Calculated properties

Compound & Case & Theory & Remark & Ta–Cl distance of the forming or breaking bond in the activated complex [Å] & Cl–Ru distance of the forming or breaking bond in the activated complex [Å] \\
\hline
bare Ru(0001) surface & reaction TaCl5 → TaCl4* + Cl* at a full inhibitor layer of (dimethylamino)trimethylsilane (bound by SiMe3(NMe2) → SiC5H14N* + ½ H2; 1.9 per nm²), less one molecule per cell,, 1.57 nm² surface unit cell & r2SCAN+rVV10 & an unconfirmed saddle & 2.98 & 2.48 \\